DFT results

quartz (SiO₂) (space group P3₂21, trigonal), carbon-oxygen pair (C(Si)–Oᵢ) by HSE06 (remark: the host may rearrange around C_Si–O_i(+2)) → net spin moment at charge +2 2 μB
alpha-CaF₂, sodium-vacancy pair (Na(Ca)–Va(Ca)) by HSE06 (remark: Na_Ca–v_Ca(-3) may not be converged) → net spin moment at charge -3 0 μB
HfO₂ (space group Pca2₁, orthorhombic), aluminum-yttrium pair (Al(Hf)–Y(Hf)) by HSE06 (remark: the host may rearrange around Al_Hf–Y_Hf(+2)) → net spin moment at charge +2 2 μB
beta-Ga₂O₃ (space group C2/m, monoclinic), sulfur-sulfur pair (S(O)–S(O)) by HSE06 (remark: S_O–S_O(+4) may not be converged; the host may rearrange around S_O–S_O(+4)) → net spin moment at charge +4 0 μB
CdTe, arsenic-hydrogen pair (As(Te)–Hᵢ) by HSE06 → net spin moment at charge 0 0 μB
wurtzite BeO (space group P63mc), Li on Be's site next to a vacancy of Be by HSE06 (remark: Li_Be–v_Be(+2) can rearrange into a lower defect; the host may rearrange around Li_Be–v_Be(+2); Li_Be–v_Be can rearrange into a lower defect; another spin is within 0.1 eV) → net spin moment at charge +2 1 μB
Si, indium-copper pair (In(Si)–Cuᵢ) by HSE06 → net spin moment at charge 0 0 μB
2H-WSe2 (space group P63/mmc), vacancy of Se next to interstitial H by HSE06 (remark: another spin is within 0.1 eV) → net spin moment at charge -1 2 μB
InGaZnO₄ (space group P2/m, monoclinic), zinc-vacancy pair (Zn(Ga)–Va(Ga)), compositionally ordered alloy by HSE06 (remark: the host may rearrange around Zn_Ga–v_Ga(+2); Zn_Ga–v_Ga(+2) has rearranged away from the named sites) → net spin moment at charge +2 4 μB
corundum (Al₂O₃), zinc-zinc pair (Zn(Al)–Zn(Al)) by HSE06 → net spin moment at charge 0 2 μB, net spin moment at charge -1 1 μB, net spin moment at charge -2 0 μB
MgO (space group Fm-3m), Sc on Mg's site next to a vacancy of O by HSE06 → net spin moment at charge +3 0 μB, net spin moment at charge +2 1 μB, net spin moment at charge +1 0 μB, net spin moment at charge 0 1 μB
rhombohedral LaAlO₃, nitrogen-silicon pair (N(O)–Si(Al)) by HSE06 (remark: N_O–Si_Al(+5) may not be converged) → net spin moment at charge +5 1 μB
bixbyite In2O3 (space group Ia-3), Be on In's site by HSE06 → net spin moment at charge 0 1 μB, net spin moment at charge -1 0 μB
4H-SiC (space group P6₃mc, hexagonal), scandium-scandium pair (Sc(Si)–Sc(Si)) by HSE06 → net spin moment at charge -1 1 μB, net spin moment at charge -2 0 μB
monoclinic ZrO2 (space group P21/c), La on Zr's site next to interstitial F by HSE06 (remark: the host may rearrange around La_Zr–F_i(0)) → net spin moment at charge 0 0 μB
HfZrO4 (space group Pc), Ga on Hf's site next to La on Zr's site, an ordered alloy by HSE06 (remark: the host may rearrange around Ga_Hf–La_Zr(0)) → net spin moment at charge 0 0 μB
A-La₂O₃, aluminum-oxygen pair (Al(La)–Oᵢ) by HSE06 (remark: the host may rearrange around Al_La–O_i(+2)) → net spin moment at charge +2 0 μB
cubic Y₂O₃ (space group Ia3̄, cubic), zirconium-for-yttrium substitution by HSE06 → net spin moment at charge +1 0 μB, net spin moment at charge 0 1 μB, net spin moment at charge -1 0 μB
zircon-type HfSiO₄, fluorine-for-oxygen substitution by HSE06 (remark: the host may rearrange around F_O(-1)) → net spin moment at charge -1 0 μB
GaAs, gallium-indium pair (Ga(As)–In(Ga)) by HSE06 → net spin moment at charge -1 1 μB, net spin moment at charge -2 0 μB
GaN, arsenic-germanium pair (As(N)–Ge(Ga)) by HSE06 → net spin moment at charge +1 0 μB
h-BN (space group P63/mmc), Al on B's site by HSE06 → net spin moment at charge 0 0 μB
cubic Sc₂O₃, nitrogen-silicon pair (N(O)–Si(Sc)) by HSE06 (remark: N_O–Si_Sc(+6) may not be converged; the host may rearrange around N_O–Si_Sc(+6)) → net spin moment at charge +6 0 μB
Ge, arsenic-hydrogen pair (As(Ge)–Hᵢ) by HSE06 → net spin moment at charge 0 0 μB